First-principles data

Within DFT-r2SCAN, the neutral v_Cd defect in monoclinic Cd2Rb2SSe2 [C2/m] (28-atom host supercell, chemical potentials taken from the elemental phases) is found to have a ΔEf of 3.54 eV. The neutral v_Se defect in orthorhombic Mn3Rb2Se4 [Ibam] (36-atom host supercell, chemical potentials taken from the elemental phases) was studied in DFT-HSE06 (remark: not the ground state; doubtful: it includes the strain energy of another functional's geometry), where its ΔEf equals 3.66 eV. A neutral Mg vacancy (site 3 of 4) in Mg4CdTe5 [Cm] (30-atom cell, from the pure elements) was studied in SOGGA, where its ΔEf equals 3.90 eV. The neutral W_Zr defect in monoclinic WZrBaN4 [P21/m] (28-atom host supercell, chemical potentials taken from the elemental phases) was studied in DFT-r2SCAN, where its ΔEf equals 5.18 eV. Within DFT-HSE06, the neutral v_La defect (next to 16 Al) in tetragonal Al7AgLa2 [P4mm] (40-atom host supercell, chemical potentials taken from the elemental phases) (remark: doubtful: it includes the strain energy of another functional's geometry) is found to have a ΔEf of 3.88 eV. Within DFT (LDA), the neutral v_Se defect in rhombohedral ScKSeTe [R3m] (28-atom host supercell, chemical potentials taken from the elemental phases) (remark: doubtful: it includes the strain energy of another functional's geometry) is found to have a ΔEf of 4.55 eV. Within rev-vdW-DF2, the neutral v_Se defect (site 3 of 4) in triclinic SnPb7Se8 [P-1] (32-atom host supercell, chemical potentials taken from the elemental phases) (remark: doubtful) is found to have a ΔEf of 2.19 eV. A neutral Al vacancy (4-fold site) in Ga3AlN2P2 [P1] (32-atom cell, from the pure elements) was studied in rev-vdW-DF2 (remark: doubtful: it includes the strain energy of another functional's geometry), where its ΔEf equals 2.36 eV. The neutral v_Ag defect in monoclinic Al4AgTi3 [P2/m] (32-atom host supercell, chemical potentials taken from the elemental phases) was studied in DFT-r2SCAN, where its ΔEf equals 0.75 eV. The neutral v_Al defect (site 2 of 4) in monoclinic Al4InSc3N8 [Cm] (32-atom host supercell, chemical potentials taken from the elemental phases) was studied in DFT-HSE06 (remark: doubtful: it includes the strain energy of another functional's geometry), where its ΔEf equals 8.91 eV. Within DFT-PBEsol, the neutral Zr_Ta defect in rhombohedral TaZr3N4 [R-3m] (32-atom host supercell, chemical potentials taken from the elemental phases) is found to have a ΔEf of -1.62 eV. A neutral Cu-on-Ga antisite in CuGaSnSe4 [I-4] (35-atom cell, from the pure elements) was studied in DFT-r2SCAN (remark: doubtful), where its ΔEf equals 1.82 eV. A neutral Al vacancy (site 1 of 3) in La2Au3AgAl4 [P-4m2] (30-atom cell, from the pure elements) was studied in SevenNet-l3i5 (machine-learned potential), where its ΔEf equals 1.55 eV. A neutral Ca-on-Se antisite (next to 6 La) in CaLa3Se4 [Pm-3m] (32-atom cell, from the pure elements) was studied in r2SCAN+SOC (remark: doubtful: it includes the strain energy of another functional's geometry), where its ΔEf equals 7.58 eV. Within DFT-PBEsol, the neutral O_i defect in tetragonal Pt2RuTa [P4/mmm] (32-atom host supercell, chemical potentials taken from the elemental phases) is found to have a ΔEf of 0.73 eV. Within DFT-r2SCAN, the neutral v_Si defect (site 5 of 6) in monoclinic SnSi6 [C2/m] (Si-rich environment, 42 atoms per supercell) (remark: doubtful) is found to have a ΔEf of 3.64 eV. Within PET-OMat-S (machine-learned potential), the neutral Sn_Ti defect (next to 4 S and 2 Se) in a sheet of SnTiS3Se (36-atom host supercell, chemical potentials taken from the elemental phases) is found to have a ΔEf of 2.73 eV. Within DFT-PBEsol, the neutral As_Sn defect in hexagonal Sn3Y10As3 [P-62m] (32-atom host supercell, chemical potentials taken from the elemental phases) is found to have a ΔEf of -0.96 eV. Within r2SCAN+D3(BJ), the neutral v_As defect (site 1 of 4) in triclinic Ga3BAs4 [P1] (32-atom host supercell, chemical potentials taken from the elemental phases) (remark: doubtful: it includes the strain energy of another functional's geometry) is found to have a ΔEf of 3.18 eV. The neutral v_Sb defect (site 1 of 4) in orthorhombic Ga7PAs2Sb4 [Imm2] (28-atom host supercell, chemical potentials taken from the elemental phases) was studied in vdW-DF-C09 (remark: doubtful: it includes the strain energy of another functional's geometry), where its ΔEf equals 2.24 eV. The neutral Ge_C defect in monoclinic Sn2Si3C2Ge3 [C2] (30-atom host supercell, chemical potentials taken from the elemental phases) was studied in DFT-r2SCAN, where its ΔEf equals -0.24 eV. The neutral Bi_La defect (site 4 of 5) in tetragonal BiLa14Mg [P4/mmm] (32-atom host supercell, chemical potentials taken from the elemental phases) was studied in DFT-HSE06 (remark: doubtful: it includes the strain energy of another functional's geometry), where its ΔEf equals -1.93 eV. Within DFT-PBEsol, the neutral Va_F defect in tetragonal VK2FCl4 [P4/mmm] (32-atom host supercell, chemical potentials taken from the elemental phases) is found to have a ΔEf of 5.00 eV. Within r2SCAN+D3(BJ)-ATM, the neutral v_S defect (site 2 of 2) in monoclinic Ga8TeSe5S2 [Pm] (32-atom host supercell, chemical potentials taken from the elemental phases) (remark: doubtful: it includes the strain energy of another functional's geometry) is found to have a ΔEf of 3.52 eV.